* (101)-oriented tetragonal VIr3In2 surface (P4/mmm, No. 123), 11.2 Å thick film: DFT (PBEsol) density of states within about 0.2 eV of the Fermi energy 0.666 states/eV per atom
* (11-20)-oriented rhombohedral PdSe surface (R3m, No. 160), 10.6 Å thick film: rMS-RPBEl density of states within about 0.2 eV of the Fermi energy 0.451 states/eV per atom
* Ti2Co3Al2 (R3m), (11-20) surface, 5.5 Å film: r2SCAN meta-GGA (remark: doubtful: the cells may differ in a second way, such as a distortion that only some of them made, so their differences needn't come from the stated change) density of states within about 0.2 eV of the Fermi energy 0.575 states/eV per atom
* Cu3Sn (Pm-3m), (111) surface, 6.6 Å film: HSE06 hybrid DFT (remark: doubtful) density of states within about 0.2 eV of the Fermi energy 0.256 states/eV per atom
* VS (Pnma): DFT (PBEsol) density of states within about 0.2 eV of the Fermi energy 0.902 states/eV per atom
* (10-10)-oriented hexagonal Fe3Al2Si surface (P63/mmc, No. 194), 8.3 Å thick film: DFT (PBEsol) density of states within about 0.2 eV of the Fermi energy 0.760 states/eV per atom, near-E_F spin polarization -40.00 %, highest spin moment of any atom 2.016 Bohr magnetons
* tetragonal CaZn2GaSi (I-4m2, No. 119): r²SCAN+SOC density of states within about 0.2 eV of the Fermi energy 0.204 states/eV per atom
* V2IrC (P63/mmc), (11-20) surface, 4.2 Å film: DFT (PBEsol) density of states within about 0.2 eV of the Fermi energy 1.127 states/eV per atom